First-principles data

CsNa2Cl3·2H2O (space group C2/c) by r2SCAN => vibrational contribution to the free energy at 50 K 125 meV per atom, vibrational contribution to the free energy at 100 K 121 meV per atom, vibrational contribution to the free energy at 200 K 105 meV per atom, vibrational contribution to the free energy at 298 K 81 meV per atom, vibrational contribution to the free energy at 600 K -26 meV per atom, vibrational contribution to the free energy at 1000 K -217 meV per atom